## RaOs2O6 [Fd-3m]
DFT-r2SCAN results
volume: 14 Å^3/atom

## dimagnesium cobalt pentahydride [I4mm]
r2SCAN+rVV10 results
ΔEf: -0.3 eV/atom
experimental value: Mg2CoH5 (P4/nmm): formation enthalpy -215 kJ/mol

## silver copper gold sulfide Ag3Cu2Au3S4 [R-3m]
DFT-r2SCAN results
r2SCAN high-frequency relative permittivity: 9.24

## hafnium niobium telluride Hf2NbTe2 [I4/mmm]
r2SCAN+rVV10 results
density: 9.75 g/cc
atomisation energy per atom: 5.72 eV/atom
density of states at the Fermi level: 0.425 per eV per atom

## Lu2NaHF6 [C2/m]
DFT-HSE06 results
net magnetization: 0.0 μB/atom

## elemental tin [P4_32_12]
DFT-PBE results
density: 6.26 g/cc
energy relative to competing phases: 63 meV per atom
atomisation energy per atom: 3.11 eV/atom
density of states at the Fermi level: 0.03 per eV per atom
experimental value: Sn (I41/amd): cohesive energy 301.2 kJ/mol (bulk heat of sublimation); Sn (body-centred tetragonal, I41/amd): density 7.28 g/cm³

## beryllium tin fluoride BeSnF4 [P2/c]
rev-vdW-DF2 results
calculated smallest direct bandgap minus fundamental bandgap of an isolated layer: 0.04 eV
ionisation energy of a free-standing layer: 6.91 eV
ΔE_vac across an isolated layer: 0.00 eV
calculated bandgap difference ΔEg (isolated layer minus bulk crystal): 0.47 eV
areal magnetization of an isolated monolayer: 0 μB per nm²

## chromium nickel antimonide Cr7Ni2Sb8 [Cm]
DFT-r2SCAN results
net magnetization: 1.3 μB/atom

## HfWOs [Cmmm]
DFT-PBE results
calculated band gap Eg: 0.0 eV

## RhBC2N2 [P-4m2]
DFT-r2SCAN results
calculated band gap Eg: 0.0 eV

## barium copper tungsten oxide Ba2CuWO6 [I4/mmm]
DFT-r2SCAN results
density: 7.61 g/cc
energy relative to competing phases: 9 meV per atom
atomisation energy per atom: 5.80 eV/atom

## Fe2V2O5F3 [Pm]
r2SCAN+U results
remark: the magnetic order is undecided
net magnetization: 0.6 μB/atom

## gallium germanium telluride [P-3m1]
DFT-HSE06 results
calculated min. direct gap: 0.89 eV

## BaBeSiO4 [P31c]
DFT-r2SCAN results
volume: 13 Å^3/atom

## scandium iron silicide Sc2FeSi2 [C2/m]
DFT-r2SCAN results
G: 79 GPa
elastic modulus (E): 191 GPa

## rubidium manganese copper phosphide Rb3Mn4CuP4 [I4/mmm]
DFT-r2SCAN results
calculated band gap Eg: 1.1 eV